DD-r2SCANH with spin-orbit coupling predicts that BaBeSiO4 (space group Cm, monoclinic) has a calculated band gap of 8.2 eV.
DFT (r2SCAN) gives Na2MgC4 (space group P42/nmc) a net magnetic moment of 0.0 μB per atom.
r2SCAN+rVV10 gives LiGa2Br6Cl (space group P21, monoclinic) a net magnetic moment of 0.0 μB per atom.
hybrid DFT (HSE06) predicts that Th(SO4)(TeO3) (space group P21/c, monoclinic) has a calculated least direct gap of 5.67 eV and a calculated band gap with spin-orbit coupling of 5.50 eV.
hybrid DFT (HSE06) predicts that ordered Ba0.5Sr0.5I2 (space group P2/m, monoclinic) has a calculated least direct gap of 4.43 eV.
GW (G0W0@r2SCAN) gives LuAl(BO3)2 (space group C2) a calculated band gap of 7.8 eV.
DFT (r2SCAN) gives ordered NiSe0.5S0.5 (space group P-6m2, hexagonal) a volume of 15 Å³ per atom.
hybrid DFT (HSE06) gives BeGa2SnAs4 (space group I-4, tetragonal) a calculated least direct gap of 1.43 eV.
r2SCAN0 gives KAlSi3O8 (space group Cm, monoclinic) a net magnetic moment of 0.0 μB per atom.
In the lab, RbCoO2 (orthorhombic, Pbca) shows a density of 4.46 g/cm³ (powder, directly measured, not X-ray density). r2SCAN+rVV10 predicts that RbCoO2 (space group Cmce, orthorhombic) has a density of 4.39 g/cm³, an energy above competing phases of 13 meV/atom and a cohesive energy of 4.35 eV/atom.
DFT (r2SCAN) predicts that U4RhGa12 (space group Im-3m, cubic) has a largest atomic moment of 2.30 μB, a magnetisation of 0.00 T, a size of the spin polarisation at Fermi level of 0.0 % and a lead of parallel spins over the best other order of -76 meV per magnetic atom.
DFT-PBE predicts that TaSCl3 (space group P-1, triclinic) (compare: mixture) has a volume in PBE of 33.51 Å³ per atom and a formation energy in PBE of -1.267 eV per atom.